DFT results

Q: What does GGA-PBEsol give for a neutral Sc interstitial (Sc_i) in Ge1 Sc5 Se5 (P-1, #2) (vs. pure elements, 33 atoms/cell) (remark: doubtful: it relaxed to a cell whose proportions differ from the given one's by over 8%)?
A: The formation energy E_f is -1.81 eV.

Q: What does PET-OMAD-S (machine-learned potential) give for a neutral missing Te atom (V_Te) (4-fold site) in Sb1 Sc4 Te4 (C2/m, #12) (vs. pure elements, 27 atoms/cell)?
A: The formation energy E_f is 3.21 eV.

Task: estimate the HSE result for neutral He in an interstitial position (He_i) in Ag1 F6 Rb1 Si1 (P312, #149) (vs. pure elements, 27 atoms/cell) (remark: doubtful: it includes the strain energy of another functional's geometry).
Answer: formation energy E_f 0.07 eV

Q: What does MACE-MPA-0 (machine-learned potential) give for a neutral missing Pt atom (V_Pt) (site 4 of 4) in Pt9 Sc2 Zn1 (P4/mmm, #123) (vs. pure elements, 24 atoms/cell)?
A: The formation energy E_f is 1.42 eV.

Q: What does r2SCAN+rVV10 give for a neutral Sb vacancy (6-fold site) in MnSb4Se7 (C2/m) (36-atom cell, from the pure elements) (remark: not the ground state; doubtful: it includes the strain energy of another functional's geometry)?
A: The formation energy E_f is 2.06 eV.

Task: estimate the MACE-MPA-0 (machine-learned potential) result for a neutral O vacancy (site 3 of 3) in Li5NbO5 (C2/c) (44-atom cell, from the pure elements).
Answer: formation energy E_f 5.54 eV

Q: What does HSE give for a neutral missing O atom (V_O) (site 1 of 4) in Mg1 O8 Zn7 (C2/m, #12) (vs. pure elements, 48 atoms/cell)?
A: The formation energy E_f is 4.99 eV.

Task: estimate the HSE result for a neutral missing Zn atom (V_Zn) (next to 1 As and 3 Br) in As1 Br2 I1 Zn3 (Pm, #6) (vs. pure elements, 28 atoms/cell) (remark: doubtful: it includes the strain energy of another functional's geometry).
Answer: formation energy E_f 2.75 eV